First-principles data

* N₂H₄ on the (0001) surface of ruthenium precovered with 5.9 oxygen atoms per nm², periodic surface cell of 1.02 square nanometres: RPBE//rev-vdW-DF2 (remark: the same calculation in rev-vdW-DF2 missed its lab check on clean surfaces) binding energy to the surface (negative if bound) -0.90 eV, coverage-induced change in adsorption energy from the clean surface (positive if weaker) -0.12 eV
* α-quartz SiO₂ (P3₂21), substitutional aluminum on the silicon site (AlSi), total spin moment of 2 μB in the +1 charge state and 1 μB in the 0 charge state: DD-r²SCAN (remark: such values missed their lab check) lattice relaxation energy in charge state +1, starting from the relaxed structure of charge state 0 1.48 eV, Huang–Rhys S of the final charge state +1 after a vertical transition at the geometry of charge state 0 29, ħΩ (charge +1, +1/0 configuration coordinate) 43 meV, lattice relaxation energy in charge state 0, starting from the relaxed structure of charge state +1 1.78 eV, Huang–Rhys S of the final charge state 0 after a vertical transition at the geometry of charge state +1 29, ħΩ (charge 0, +1/0 configuration coordinate) 54 meV
* vacuum-separated Hf₀.₅Zr₀.₅O₂ (011) slab containing 8 cation planes and constructed from the non-centrosymmetric orthorhombic structure (space group Pca2_1), polar axis c, Hf and Zr in alternate planes, with 1 × (O replaced by N on the positive face and H⁺ added on the negative face) per 37 Å² cell: PBEsol on r²SCAN+rVV10 geometries (remark: not checked against measurements) surface energy σ (mean of both faces, relative to the crystal and free NH3 and H2O at 0 K) 1.7 J m-2, relative energy ΔE with the bulk m-phase (P21/c) and isolated NH₃ and H₂O at 0 K as reference states 561.3 meV per cation, total energy of the corresponding bulk phase relative to the bulk m-phase (P21/c) 55.2 meV per cation
* MgAl₂O₄ spinel, arsenic in an interstitial position (Asᵢ): r²SCAN with HSE06 band edges (remark: a lower state may be missing) most positive stable charge state 5 e
* atomic B adsorbed on Mo(110): rev-vdW-DF2 sum of net atomic Bader charges over the adsorbate -0.70 e, ΔΦ upon adsorption (1 adsorbate per 1.12 nm²) 0.15 eV, highest harmonic wavenumber of the adsorbate 572 cm^-1
* gas-phase reaction SnCl3(acac) → SnCl3 + acac, acac: acetylacetonato: r²SCAN-D4//PBE0-D3(BJ) (remark: not checked against measurements) bond dissociation enthalpy at 298 K 291.6 kJ/mol
* PhSH adsorbed on TiN(111), with a full layer of NH in the places of the next N, non-dissociative adsorption, θ = 1.08 nm⁻²: vdW-DF2 (remark: not checked against measurements; an idealized termination) ΔE_ads (negative means binding) -0.53 eV
* amorphous indium-zinc oxide (1:1 In:Zn), O atom (bonded to 2 In and 2 Zn; 2.87 Å from the defect) at an O vacancy holding one H (charge -1; as H on metal; the missing O was bonded to 2 In and 1 Zn; nearest metals In at 1.9 Å, Zn at 2.1 Å, In at 2.2 Å, In at 3.2 Å and Zn at 3.6 Å): LAK on r²SCAN geometries (remark: such values missed their lab check; a learned potential made the glass; the structure isn't a minimum in HSE06; it may ionize in a larger cell; metals trap two of the electrons, and in HSE06 such forms are almost never as stable as charge +1) ¹⁷O C_Q 1.28 MHz